Zr2Ni6Ge (P-3m1, No. 164) by DFT-r2SCAN → optical absorption per unit volume of a small spherical particle in water between 400 and 700 nm 14 μm²/μm³, optical absorption per unit volume of a small spherical particle in water between 700 and 1350 nm 4.0 μm²/μm³
IrPd2Al2 (Cmmm) by DFT-r2SCAN → optical absorption per unit volume of a small spherical particle in water between 400 and 700 nm 19 μm²/μm³, optical absorption per unit volume of a small spherical particle in water between 700 and 1350 nm 7.0 μm²/μm³
Ti3Nb2Ge3 (P63/mcm) by DFT-r2SCAN → optical absorption per unit volume of a small spherical particle in water between 400 and 700 nm 15 μm²/μm³, optical absorption per unit volume of a small spherical particle in water between 700 and 1350 nm 4.3 μm²/μm³
Sr2Ni2GeN (Immm, No. 71) by DFT-r2SCAN → optical absorption per unit volume of a small spherical particle in water between 400 and 700 nm 28 μm²/μm³, optical absorption per unit volume of a small spherical particle in water between 700 and 1350 nm 4.8 μm²/μm³
ZrTiCS (P63mc, No. 186) by DFT-r2SCAN → optical absorption per unit volume of a small spherical particle in water between 400 and 700 nm 20 μm²/μm³, optical absorption per unit volume of a small spherical particle in water between 700 and 1350 nm 6.3 μm²/μm³
Mg2InBi2 (P21/m, No. 11) by r²SCAN+rVV10 → optical absorption per unit volume of a small spherical particle in water between 400 and 700 nm 10 μm²/μm³, optical absorption per unit volume of a small spherical particle in water between 700 and 1350 nm 4.1 μm²/μm³
Zr5Sn3N (P63/mcm, No. 193) by DFT-r2SCAN → optical absorption per unit volume of a small spherical particle in water between 400 and 700 nm 13 μm²/μm³, optical absorption per unit volume of a small spherical particle in water between 700 and 1350 nm 5.2 μm²/μm³
Ca2Cu3Ge5 (Ibam) by DFT-r2SCAN → optical absorption per unit volume of a small spherical particle in water between 400 and 700 nm 14 μm²/μm³, optical absorption per unit volume of a small spherical particle in water between 700 and 1350 nm 4.9 μm²/μm³